{"formula": "Ba4ZrW2O12", "sg": "R-3m", "case": "ion: Cu, by: interstitial, directions: 1", "xc": "r²SCAN (on a learned potential's structures, which DFT didn't relax again where its forces were small, with any size correction from that potential's own relaxations)", "remark": "here with no correction for the supercell's size", "Em (Cu_i, lowest-barrier path) [eV]": 2.81}
{"formula": "YWN3", "sg": "Pnma", "case": "ion: Cu, by: interstitial, directions: 1", "xc": "r²SCAN (on a learned potential's structures, which DFT didn't relax again where its forces were small, with any size correction from that potential's own relaxations)", "Em (Cu_i, lowest-barrier path) [eV]": 0.31}
{"formula": "MgZr2O5", "sg": "Cmcm", "xc": "r²SCAN (on a learned potential's structures, which DFT didn't relax again where its forces were small, with any size correction from that potential's own relaxations)", "Em (Cu_i, lowest-barrier path) [eV]": 1.34}
{"formula": "FeThO3", "sg": "Pnma", "case": "ion: Cu, by: interstitial, directions: 1", "xc": "r²SCAN+U (on a learned potential's structures, which DFT didn't relax again where its forces were small, with any size correction from that potential's own relaxations)", "Em (Cu_i, lowest-barrier path) [eV]": 1.37}
{"formula": "Sr3V2Si3O12", "sg": "Ia-3d", "case": "ion: Cu, by: interstitial, directions: 1", "xc": "r²SCAN+U (on a learned potential's structures, which DFT didn't relax again where its forces were small, with any size correction from that potential's own relaxations)", "Em (Cu_i, lowest-barrier path) [eV]": 0.4}
{"formula": "GeSi2O6", "sg": "Pbcn", "case": "ion: Cu, by: interstitial, directions: 1", "xc": "r²SCAN (on a learned potential's structures, which DFT didn't relax again where its forces were small, with any size correction from that potential's own relaxations)", "Em (Cu_i, lowest-barrier path) [eV]": 2.21}
{"formula": "Si31C33", "sg": "P-43m", "case": "ion: Cu, by: interstitial, directions: 1", "xc": "r²SCAN (on a learned potential's structures, which DFT didn't relax again where its forces were small, with any size correction from that potential's own relaxations)", "remark": "here with no correction for the supercell's size", "Em (Cu_i, lowest-barrier path) [eV]": 2.51}
{"formula": "CeThO4", "sg": "Fd-3m", "case": "ion: Cu, by: interstitial, directions: 1", "xc": "r²SCAN (on a learned potential's structures, which DFT didn't relax again where its forces were small, with any size correction from that potential's own relaxations)", "remark": "here with no correction for the supercell's size", "Em (Cu_i, lowest-barrier path) [eV]": 2.52}
{"formula": "Ce3HfO8", "sg": "C2/c", "case": "ion: Cu, by: interstitial, directions: 1", "xc": "r²SCAN (on a learned potential's structures, which DFT didn't relax again where its forces were small, with any size correction from that potential's own relaxations)", "Em (Cu_i, lowest-barrier path) [eV]": 0.92}
{"formula": "orthorhombic CaHfO3", "sg": "Pnma", "case": "ion: Cu, by: interstitial, directions: 1", "xc": "r²SCAN (on a learned potential's structures, which DFT didn't relax again where its forces were small, with any size correction from that potential's own relaxations)", "Em (Cu_i, lowest-barrier path) [eV]": 0.52}
{"formula": "Lu2SiO5", "sg": "P21/c", "case": "ion: Cu, by: interstitial, directions: 1", "xc": "r²SCAN (on a learned potential's structures, which DFT didn't relax again where its forces were small, with any size correction from that potential's own relaxations)", "Em (Cu_i, lowest-barrier path) [eV]": 0.85}
{"formula": "Sr2MnAlO5", "sg": "Ima2", "case": "ion: Cu, by: interstitial, directions: 1", "xc": "SCAN (on a learned potential's structures, which DFT didn't relax again where its forces were small, with any size correction from that potential's own relaxations)", "Em (Cu_i, lowest-barrier path) [eV]": 0.5}
{"formula": "ScGaO3", "sg": "R-3", "case": "ion: Cu, by: interstitial, directions: 1", "xc": "r²SCAN (on a learned potential's structures, which DFT didn't relax again where its forces were small, with any size correction from that potential's own relaxations)", "remark": "here with no correction for the supercell's size", "Em (Cu_i, lowest-barrier path) [eV]": 1.11}
{"formula": "SmPaO4", "sg": "R-3m", "xc": "r²SCAN (on a learned potential's structures, which DFT didn't relax again where its forces were small, with any size correction from that potential's own relaxations)", "Em (Cu_i, lowest-barrier path) [eV]": 1.70}
{"formula": "SrCa3CdO5", "sg": "R3m", "xc": "r²SCAN (on a learned potential's structures, which DFT didn't relax again where its forces were small, with any size correction from that potential's own relaxations)", "Em (Cu_i, lowest-barrier path) [eV]": 0.48}
{"formula": "Sc4Zr3O12", "sg": "R3", "case": "ion: Cu, by: interstitial, directions: 1", "xc": "r²SCAN (on a learned potential's structures, which DFT didn't relax again where its forces were small, with any size correction from that potential's own relaxations)", "Em (Cu_i, lowest-barrier path) [eV]": 1.35}
{"formula": "Mg15V2O18", "sg": "C2", "xc": "r²SCAN+U (on a learned potential's structures, which DFT didn't relax again where its forces were small, with any size correction from that potential's own relaxations)", "Em (Cu_i, lowest-barrier path) [eV]": 2.46}
{"formula": "SiC", "sg": "Pnma", "case": "ion: Cu, by: interstitial, directions: 1", "xc": "r²SCAN (on a learned potential's structures, which DFT didn't relax again where its forces were small, with any size correction from that potential's own relaxations)", "Em (Cu_i, lowest-barrier path) [eV]": 1.41}
{"formula": "Al3VO6", "sg": "R3", "case": "ion: Cu, by: interstitial, directions: 1", "xc": "SCAN (on a learned potential's structures, which DFT didn't relax again where its forces were small, with any size correction from that potential's own relaxations)", "Em (Cu_i, lowest-barrier path) [eV]": 2.20}
{"formula": "W16O47(O2)", "sg": "P1", "case": "ion: Cu, by: interstitial, directions: 1", "xc": "r²SCAN (on a learned potential's structures, which DFT didn't relax again where its forces were small, with any size correction from that potential's own relaxations)", "Em (Cu_i, lowest-barrier path) [eV]": 0.75}
{"formula": "Gd2Ge2O7", "sg": "P41212", "case": "ion: Cu, by: interstitial, directions: 1", "xc": "r²SCAN (on a learned potential's structures, which DFT didn't relax again where its forces were small, with any size correction from that potential's own relaxations)", "Em (Cu_i, lowest-barrier path) [eV]": 1.22}
{"formula": "La2Ti3O9", "sg": "P2/m", "xc": "r²SCAN (on a learned potential's structures, which DFT didn't relax again where its forces were small, with any size correction from that potential's own relaxations)", "Em (Cu_i, lowest-barrier path) [eV]": 0.4}
{"formula": "Y2O2(CO3)", "sg": "C2/c", "case": "ion: Cu, by: interstitial, directions: 1", "xc": "r²SCAN (on a learned potential's structures, which DFT didn't relax again where its forces were small, with any size correction from that potential's own relaxations)", "Em (Cu_i, lowest-barrier path) [eV]": 2.16}
{"formula": "Y7V8O24", "sg": "Cm", "case": "ion: Cu, by: interstitial, directions: 1", "xc": "r²SCAN (on a learned potential's structures, which DFT didn't relax again where its forces were small, with any size correction from that potential's own relaxations)", "Em (Cu_i, lowest-barrier path) [eV]": 5.39}
{"formula": "Na3TaO4", "sg": "I-43m", "xc": "r²SCAN (on a learned potential's structures, which DFT didn't relax again where its forces were small, with any size correction from that potential's own relaxations)", "Em (Cu_i, lowest-barrier path) [eV]": 0.55}
{"formula": "NaCa2YO4", "sg": "I41/amd", "case": "ion: Cu, by: interstitial, directions: 1", "xc": "r²SCAN (on a learned potential's structures, which DFT didn't relax again where its forces were small, with any size correction from that potential's own relaxations)", "Em (Cu_i, lowest-barrier path) [eV]": 1.75}
{"formula": "Sr3CdO4", "sg": "I-43m", "case": "ion: Cu, by: interstitial, directions: 1", "xc": "r²SCAN (on a learned potential's structures, which DFT didn't relax again where its forces were small, with any size correction from that potential's own relaxations)", "Em (Cu_i, lowest-barrier path) [eV]": 2.74}
{"formula": "CaBeO2", "sg": "P3121", "case": "ion: Cu, by: interstitial, directions: 1", "xc": "r²SCAN (on a learned potential's structures, which DFT didn't relax again where its forces were small, with any size correction from that potential's own relaxations)", "Em (Cu_i, lowest-barrier path) [eV]": 0.41}
{"formula": "Ga3AlO6", "sg": "Ia-3", "case": "ion: Cu, by: interstitial, directions: 1", "xc": "r²SCAN (on a learned potential's structures, which DFT didn't relax again where its forces were small, with any size correction from that potential's own relaxations)", "Em (Cu_i, lowest-barrier path) [eV]": 1.42}
{"formula": "Sr2MgHfO5", "sg": "Ima2", "case": "ion: Cu, by: interstitial, directions: 1", "xc": "r²SCAN (on a learned potential's structures, which DFT didn't relax again where its forces were small, with any size correction from that potential's own relaxations)", "remark": "here with no correction for the supercell's size", "Em (Cu_i, lowest-barrier path) [eV]": 0.81}